Compound & Symmetry & Case & Theory & Remark & Isotropic component of the aluminum-27 hyperfine interaction [MHz] & ²⁷Al dipolar hyperfine coupling b (A$_{∥}$ = a$_{iso}$ + 2b) [MHz] \\
\hline
diamond (C) & - & Mg$_\text{C}$-Al$_\text{C}$ complex, charge +1, spin 1, about C3v symmetry, nucleus: Al with 9 C at 1.78 to 2.11 Å and 1 Mg at 2.12 Å, part of the defect, 3.63 Å from the atom with the most spin & DD-PBE0 on HSE06 geometries & the isotropic part lacks core polarization & -4.61 & -0.01 \\
cubic Y2O3 & Ia-3 & Al on Y's site next to Hf on Y's site, charge 0, spin 1/2, on the Y site with 6 O at a mean 2.28 Å and the Y site with 6 O at a mean 2.28 Å, about C1 symmetry, nucleus: Al with 4 O at 1.81 to 1.88 Å, part of the defect, 3.37 Å from the atom with the most spin & DD-PBE0 on HSE06 geometries & the isotropic part lacks core polarization & 13.8 & 0.40 \\
wurtzite AlN & - & V$_\text{Al}$-Ga$_\text{Al}$ complex, charge -2, spin 1/2, about Cs symmetry, nucleus: Al with 4 N at 1.86 to 1.90 Å, 1.86 Å from the atom with the most spin, mean of 2 alike & PBEsol on HSE06 geometries & the isotropic part lacks core polarization & -22.0 & 1.00 \\
theta-Al$_{2}$O$_{3}$ & - & V$_\text{O}$-Si$_\text{Al}$ complex, charge 0, spin 1/2, on the Al site with 4 O at a mean 1.77 Å and the O site with 3 Al at a mean 1.79 Å, about C1 symmetry, nucleus: Al with 3 O at 1.81 to 1.87 Å and 1 Si at 2.45 Å, 2.99 Å from the atom with the most spin & r2SCAN on HSE06 geometries & the isotropic part lacks core polarization & 53.6 & 17.5 \\